[Si(C2O4)3]²⁻ dianion in the aqueous phase, octahedral, singlet, ligand bound by 6 carboxyl O; ligand, in any protonation state: oxalate; B3LYP-D4/C-PCM with no outer waters; vibrational ZPE: 223.3 kJ mol⁻¹; coordination number of silicon: 6